In-Ga-O in the amorphous phase (In:Ga at. ratio 1:5), O atom (of a hydroxyl; neighbours Ga at 1.99 Å (which has 5 O), Ga at 2.18 Å (6 O), In at 2.25 Å (6 O); H at 0.967 Å; 0.97 Å from the defect) at interstitial H (charge -1; as a hydroxyl; nearest metals Ga at 2.4 Å, Ga at 2.7 Å, In at 2.7 Å, Ga at 2.8 Å and In at 3.2 Å)
functional: r²SCAN
remark: such values missed their lab check; a learned potential made the glass; it may ionize in a larger cell; metals trap two of the electrons, and in HSE06 such forms are almost never as stable as charge +1
¹⁷O quadrupolar coupling constant C_Q: -6.72 MHz
electric field gradient asymmetry parameter: 0.44

amorphous 1:4:1 indium-gallium-zinc oxide, O atom (bonded to 2 In and 1 Ga; 2.92 Å from the defect) at an O vacancy holding one H (charge +1; as H on metal; the missing O was bonded to 1 In and 2 Ga; nearest metals Ga at 2.0 Å, In at 2.1 Å, Ga at 2.2 Å, Ga at 3.1 Å and In at 3.6 Å)
functional: LAK on r2SCAN geometries
remark: such values missed their lab check; a learned potential made the glass
¹⁷O quadrupolar coupling constant C_Q: 4.33 MHz

amorphous 1:2:1 indium-gallium-zinc oxide, O atom (neighbours Ga at 1.84 Å (which has 4 O), Ga at 1.85 Å (4 O), Ga at 2.03 Å (5 O); 2.85 Å from the defect) at interstitial H (charge -1; as H on metal; nearest metals Ga at 1.5 Å, Ga at 2.6 Å, Ga at 2.8 Å, Ga at 3.4 Å and Zn at 3.4 Å)
functional: r²SCAN
remark: such values missed their lab check; a learned potential made the glass; usually not the lowest form at this charge; includes a lasting rearrangement of the glass
¹⁷O quadrupolar coupling constant C_Q: 6.59 MHz
electric field gradient asymmetry parameter: 0.34

amorphous In-Ga-Zn oxide (In:Ga:Zn = 2:1:3), O atom (bonded to 3 In and 1 Zn; 2.91 Å from the defect) at an O vacancy holding one H (charge +1; as H on metal; the missing O was bonded to 3 In; nearest metals In at 2.1 Å, In at 2.2 Å, In at 2.6 Å, Ga at 2.7 Å and Ga at 3.2 Å)
functional: r²SCAN
remark: such values missed their lab check; a learned potential made the glass
¹⁷O quadrupolar coupling constant C_Q: 2.32 MHz
electric field gradient asymmetry parameter: 0.17

In-Zn-O in the amorphous phase (In:Zn at. ratio 1:5), O atom (bonded to 3 Zn at 1.88 to 1.94 Å), defect-free, melt-quenched sample 6
functional: HSE06 on r2SCAN geometries
remark: such values missed their lab check; a learned potential made the glass; the sign means little, as η is near 1
¹⁷O quadrupolar coupling constant C_Q: -2.84 MHz

amorphous In-Zn oxide (In:Zn = 5:1), O atom (bonded to 4 In; 3.61 Å from the defect) at an O vacancy holding two H (charge +2; as one H on metal and a hydroxyl; the missing O was bonded to 2 In and 1 Zn; nearest metals Zn at 1.9 Å, In at 2.3 Å, In at 2.5 Å, Zn at 2.7 Å and In at 3.4 Å)
functional: HSE06 on r2SCAN geometries
remark: such values missed their lab check; a learned potential made the glass
¹⁷O quadrupolar coupling constant C_Q: -2.94 MHz

amorphous 3:1:1 indium-gallium-zinc oxide, O atom (bonded to 3 In and 1 Zn; 2.91 Å from the defect) at interstitial H (charge -1; as a hydroxyl; nearest metals In at 2.7 Å, In at 2.7 Å, In at 2.7 Å, In at 2.8 Å and Ga at 3.1 Å)
functional: r²SCAN
remark: such values missed their lab check; a learned potential made the glass; metals trap two of the electrons, and in HSE06 such forms are almost never as stable as charge +1; includes a lasting rearrangement of the glass
¹⁷O quadrupolar coupling constant C_Q: 3.49 MHz
electric field gradient asymmetry parameter: 0.43

amorphous 2:3:1 indium-gallium-zinc oxide, O atom (bonded to 1 In and 2 Ga at 1.85 to 2.23 Å), defect-free, melt-quenched sample 4
functional: HSE06 on r2SCAN geometries
remark: such values missed their lab check; a learned potential made the glass
¹⁷O quadrupolar coupling constant C_Q: 4.72 MHz

amorphous In-Ga oxide (In:Ga = 2:1), O atom (bonded to 1 In and 2 Ga; to 2 In and 2 Ga without the defect; 3.93 Å from the defect) at interstitial H (charge -1; as a hydroxyl; nearest metals Ga at 2.5 Å, In at 2.6 Å, In at 2.7 Å, Ga at 2.8 Å and In at 3.5 Å)
functional: LAK on r2SCAN geometries
remark: such values missed their lab check; a learned potential made the glass; it may ionize in a larger cell; metals trap two of the electrons, and in HSE06 such forms are almost never as stable as charge +1
¹⁷O quadrupolar coupling constant C_Q: 3.80 MHz

Ga-Zn-O in the amorphous phase (Ga:Zn at. ratio 2:1), O atom (bonded to 1 Ga and 2 Zn; 3.71 Å from the defect) at an O vacancy (charge 0; the missing O was bonded to 2 Ga and 1 Zn; nearest metals Zn at 1.3 Å, Ga at 1.6 Å, Ga at 2.8 Å, Ga at 3.2 Å and Ga at 3.5 Å)
functional: r²SCAN
remark: such values missed their lab check; a learned potential made the glass; includes a lasting rearrangement of the glass
¹⁷O quadrupolar coupling constant C_Q: 4.40 MHz
electric field gradient asymmetry parameter: 0.68

non-crystalline InGaZnO4, O atom (bonded to 2 In and 2 Zn; 3.47 Å from the defect) at an O vacancy with one H 2.7 Å away (charge -1; as H on metal; the missing O was bonded to 1 In and 3 Zn; the metals nearest to the vacant site are In at 1.4 Å, Zn at 2.2 Å, Zn at 2.4 Å, Zn at 3.0 Å and In at 3.2 Å)
functional: LAK on r2SCAN geometries
remark: such values missed their lab check; a learned potential made the glass; metals trap two of the electrons, and in HSE06 such forms are almost never as stable as charge +1; includes a lasting rearrangement of the glass
¹⁷O quadrupolar coupling constant C_Q: 3.37 MHz

amorphous 5:1:6 indium-gallium-zinc oxide, O atom (bonded to 1 In, 1 Ga and 1 Zn; 3.70 Å from the defect) at interstitial H (charge -1; as a hydroxyl; nearest metals Zn at 2.3 Å, Zn at 2.4 Å, Zn at 2.5 Å, In at 2.9 Å and Zn at 2.9 Å)
functional: LAK on r2SCAN geometries
remark: such values missed their lab check; a learned potential made the glass; it may ionize in a larger cell; metals trap two of the electrons, and in HSE06 such forms are almost never as stable as charge +1; includes a lasting rearrangement of the glass
¹⁷O quadrupolar coupling constant C_Q: 4.79 MHz

In-Ga-O in the amorphous phase (In:Ga at. ratio 1:2), O atom (bonded to 1 In and 2 Ga; 3.52 Å from the defect) at interstitial H (charge +1; as a hydroxyl; nearest metals Ga at 2.5 Å, In at 2.6 Å, Ga at 2.6 Å, In at 2.7 Å and In at 2.9 Å)
functional: r²SCAN
remark: such values missed their lab check; a learned potential made the glass
¹⁷O quadrupolar coupling constant C_Q: 3.14 MHz
electric field gradient asymmetry parameter: 0.64

Ga-Zn-O in the amorphous phase (Ga:Zn at. ratio 5:1), O atom (bonded to 3 Ga at 1.89 to 1.96 Å) (the lower in coupling of 2 such), defect-free, melt-quenched sample 4
functional: HSE06 on r2SCAN geometries
remark: such values missed their lab check; a learned potential made the glass
¹⁷O quadrupolar coupling constant C_Q: 4.18 MHz

amorphous In-Ga-Zn oxide (In:Ga:Zn = 2:1:1), O atom (bonded to 3 In; 3.94 Å from the defect) at an O vacancy with one H 3.7 Å away (charge -1; as H on metal; the missing O was bonded to 1 In, 1 Ga and 1 Zn; the metals nearest to the vacant site are In at 2.2 Å, In at 2.6 Å, Ga at 3.3 Å, Zn at 3.6 Å and Ga at 3.8 Å)
functional: LAK on r2SCAN geometries
remark: such values missed their lab check; a learned potential made the glass; it may ionize in a larger cell; metals trap two of the electrons, and in HSE06 such forms are almost never as stable as charge +1; includes a lasting rearrangement of the glass
¹⁷O quadrupolar coupling constant C_Q: 2.61 MHz

non-crystalline Ga2O3, O atom (bonded to 3 Ga at 1.84 to 1.94 Å), defect-free, melt-quenched sample 8
functional: r²SCAN
remark: such values missed their lab check; a learned potential made the glass
¹⁷O quadrupolar coupling constant C_Q: 6.26 MHz
electric field gradient asymmetry parameter: 0.38

In-Ga-O in the amorphous phase (In:Ga at. ratio 3:1), O atom (bonded to 4 In at 2.16 to 2.28 Å), defect-free, melt-quenched sample 8
functional: HSE06 on r2SCAN geometries
remark: such values missed their lab check; a learned potential made the glass
¹⁷O quadrupolar coupling constant C_Q: 3.69 MHz

In-Zn-O in the amorphous phase (In:Zn at. ratio 1:2), O atom (bonded to 2 In and 2 Zn at 1.94 to 2.17 Å), defect-free, melt-quenched sample 3
functional: r²SCAN
remark: such values missed their lab check; a learned potential made the glass
¹⁷O quadrupolar coupling constant C_Q: -1.72 MHz
electric field gradient asymmetry parameter: 0.85

amorphous Ga-Zn oxide (Ga:Zn = 1:5), O atom (bonded to 1 Ga and 2 Zn; 3.06 Å from the defect) at an O vacancy holding two H (charge 0; as two H on metals; the missing O was bonded to 4 Zn; nearest metals Zn at 1.6 Å, Zn at 2.1 Å, Zn at 2.1 Å, Zn at 2.7 Å and Zn at 3.5 Å)
functional: HSE06 on r2SCAN geometries
remark: such values missed their lab check; a learned potential made the glass; includes a lasting rearrangement of the glass
¹⁷O quadrupolar coupling constant C_Q: 5.24 MHz

amorphous Ga-Zn oxide (Ga:Zn = 1:2), O atom (bonded to 1 Ga and 3 Zn at 1.85 to 2.31 Å), defect-free, quenched sample 3
functional: r²SCAN
remark: such values missed their lab check; a learned potential made the glass
¹⁷O quadrupolar coupling constant C_Q: -3.62 MHz
electric field gradient asymmetry parameter: 0.58

amorphous 3:2:1 indium-gallium-zinc oxide, O atom (bonded to 3 In and 1 Ga at 2.09 to 2.24 Å), defect-free, melt-quenched sample 4
functional: HSE06 on r2SCAN geometries
remark: such values missed their lab check; a learned potential made the glass
¹⁷O quadrupolar coupling constant C_Q: 2.63 MHz

amorphous 1:1:2 indium-gallium-zinc oxide, O atom (bonded to 2 In and 1 Zn; 3.43 Å from the defect) at an O vacancy (charge 0; the missing O was bonded to 2 In and 2 Zn; nearest metals Zn at 1.6 Å, In at 1.9 Å, In at 2.4 Å, Zn at 2.6 Å and Ga at 3.3 Å)
functional: HSE06 on r2SCAN geometries
remark: such values missed their lab check; a learned potential made the glass
¹⁷O quadrupolar coupling constant C_Q: 4.25 MHz

amorphous In-Ga-Zn oxide (In:Ga:Zn = 5:1:3), O atom (bonded to 3 In and 1 Zn at 1.98 to 2.28 Å), defect-free, quenched sample 5
functional: r²SCAN
remark: such values missed their lab check; a learned potential made the glass
¹⁷O quadrupolar coupling constant C_Q: -1.21 MHz
electric field gradient asymmetry parameter: 0.82

In-Ga-O in the amorphous phase (In:Ga at. ratio 1:1), O atom (bonded to 1 In and 2 Ga; 3.10 Å from the defect) at an O vacancy (charge +2; the missing O was bonded to 3 Ga; nearest metals Ga at 2.2 Å, Ga at 2.2 Å, Ga at 2.8 Å, Ga at 2.9 Å and Ga at 3.5 Å)
functional: r²SCAN
remark: such values missed their lab check; a learned potential made the glass
¹⁷O quadrupolar coupling constant C_Q: 5.92 MHz
electric field gradient asymmetry parameter: 0.63

amorphous In-Ga-Zn oxide (In:Ga:Zn = 4:1:1), O atom (bonded to 3 In and 1 Zn; to 2 In and 1 Zn without the defect; 3.71 Å from the defect) at an O vacancy with one H 3.6 Å away (charge -1; as H on metal; the missing O was bonded to 2 In, 1 Ga and 1 Zn; the metals nearest to the vacant site are Zn at 1.8 Å, In at 1.8 Å, Zn at 2.5 Å, In at 2.7 Å and In at 3.5 Å)
functional: HSE06 on r2SCAN geometries
remark: such values missed their lab check; a learned potential made the glass; it may ionize in a larger cell; metals trap two of the electrons, and in HSE06 such forms are almost never as stable as charge +1
¹⁷O quadrupolar coupling constant C_Q: -3.28 MHz

amorphous In-Zn oxide (In:Zn = 2:1), O atom (bonded to 2 In and 1 Zn; 3.35 Å from the defect) at interstitial H (charge -1; as a hydroxyl; nearest metals In at 2.4 Å, In at 2.5 Å, Zn at 2.6 Å, In at 2.7 Å and In at 2.8 Å)
functional: LAK on r2SCAN geometries
remark: such values missed their lab check; a learned potential made the glass; it may ionize in a larger cell; metals trap two of the electrons, and in HSE06 such forms are almost never as stable as charge +1; includes a lasting rearrangement of the glass; the sign means little, as η is near 1
¹⁷O quadrupolar coupling constant C_Q: -4.00 MHz

amorphous 2:1:2 indium-gallium-zinc oxide, O atom (bonded to 1 In, 1 Ga and 2 Zn at 1.97 to 2.16 Å), defect-free, melt-quenched sample 6
functional: HSE06 on r2SCAN geometries
remark: such values missed their lab check; a learned potential made the glass
¹⁷O quadrupolar coupling constant C_Q: 3.03 MHz

amorphous Ga-Zn oxide (Ga:Zn = 1:1), O atom (bonded to 2 Ga and 1 Zn; 3.55 Å from the defect) at an O vacancy (charge +2; the missing O was bonded to 1 Ga and 3 Zn; nearest metals Ga at 2.1 Å, Zn at 2.7 Å, Zn at 2.8 Å, Zn at 2.9 Å and Ga at 3.2 Å)
functional: HSE06 on r2SCAN geometries
remark: such values missed their lab check; a learned potential made the glass; includes a lasting rearrangement of the glass
¹⁷O quadrupolar coupling constant C_Q: 5.90 MHz

amorphous 10:1:1 indium-gallium-zinc oxide, O atom (bonded to 3 In; 3.99 Å from the defect) at interstitial H (charge +1; as a hydroxyl; nearest metals In at 2.5 Å, In at 2.6 Å, In at 2.6 Å, In at 2.8 Å and In at 3.1 Å)
functional: LAK on r2SCAN geometries
remark: such values missed their lab check; a learned potential made the glass; includes a lasting rearrangement of the glass
¹⁷O quadrupolar coupling constant C_Q: 2.93 MHz

amorphous In-Ga-Zn oxide (In:Ga:Zn = 3:1:2), O atom (bonded to 3 In and 1 Zn; 3.02 Å from the defect) at an O vacancy (charge 0; the missing O was bonded to 4 In; nearest metals In at 2.0 Å, In at 2.1 Å, In at 2.2 Å, In at 2.6 Å and Ga at 3.5 Å)
functional: HSE06 on r2SCAN geometries
remark: such values missed their lab check; a learned potential made the glass; includes a lasting rearrangement of the glass; the sign means little, as η is near 1
¹⁷O quadrupolar coupling constant C_Q: 2.70 MHz

In-Zn-O in the amorphous phase (In:Zn at. ratio 1:3), O atom (bonded to 1 In and 3 Zn; 2.93 Å from the defect) at interstitial H (charge +1; as a hydroxyl; nearest metals Zn at 2.4 Å, Zn at 2.5 Å, In at 2.6 Å, In at 2.7 Å and In at 2.7 Å)
functional: HSE06 on r2SCAN geometries
remark: such values missed their lab check; a learned potential made the glass
¹⁷O quadrupolar coupling constant C_Q: 3.44 MHz